DFT results

Compound	Symmetry	Theory	Remark	Bulk modulus [GPa]
tetragonal ordered LiIn0.5Al0.5Se2	I-4	MACE-MPA-0 (machine-learned potential)	-	33
rhombohedral Ca2CuZn3	R-3m	HSE	-	48
orthorhombic AgCu2Sn	Ama2	GGA-PBEsol	-	114
tetragonal TiTa2Al4	I4/mmm	HSE	-	141
trigonal InAl2As2Bi	P3m1	SevenNet-0 (machine-learned potential)	-	47
trigonal CaTlSbCl6	P312	GGA-PBEsol	-	16
monoclinic Zn2VO4	C2/m	MACE-MPA-0 (machine-learned potential)	-	137
rhombohedral KAlS2	R-3m	DFT-LDA	-	65
rhombohedral CuAl4Si	R-3m	PET-OMAD-S (machine-learned potential)	-	88
hexagonal CaMgAl	P-62m	PET-OMat-S (machine-learned potential)	-	36
rhombohedral B12AsP	R3m	PET-OMAD-S (machine-learned potential)	-	174
monoclinic ordered Mg0.2Hg0.2Zn0.6S0.6Te0.4	Cm	GGA-PBEsol	-	57
orthorhombic SrCaMgAsP	Cmc2_1	PET-OMat-S+D3(BJ) (machine-learned potential)	-	48
LiNbIrTl	F-43m	BLYP	-	132
monoclinic ordered Zn2Ta0.5Nb0.5N3	C2	GGA-PBEsol	-	167
tetragonal BaAuPb3	I4mm	PET-OMat-S (machine-learned potential)	doubtful: it relaxed to a cell whose proportions differ from the given one's by over 8%	37
monoclinic Si3CO8	C2	GGA-PBEsol	-	58
hexagonal RhZn2Ga	P6_3/mmc	PET-OMat-S (machine-learned potential)	-	110
ZrTeS4	C2/m	rVV10	-	36
tetragonal ordered CdSn0.5Ge0.5N2	I-4	GGA-PBEsol	-	143
tetragonal VNbC2	I4_1/amd	GGA-PBEsol	-	317
tetragonal Fe2RuIn3	P4/mmm	SevenNet-l3i5 (machine-learned potential)	-	112
cubic TiOsIrIn	F-43m	r²SCAN	-	238
tetragonal Gd3RhZn2	P4/mmm	PET-OMat-S (machine-learned potential)	-	61